Computed values

underdense amorphous InGaZnO$_{4}$ of density 4.75 g/cm³, O atom (bonded to 1 Ga and 2 Zn; 3.79 Å from the defect) at interstitial H (charge +1; as a hydroxyl; nearest metals Zn at 2.4 Å, In at 2.5 Å, Zn at 2.8 Å, Zn at 2.9 Å and Ga at 3.2 Å) | HSE06 on r2SCAN geometries (remark: such values missed their lab check; a learned potential made the glass; includes a lasting rearrangement of the glass; the sign means little, as η is near 1) | quadrupole coupling C_Q of ¹⁷O: 4.02 MHz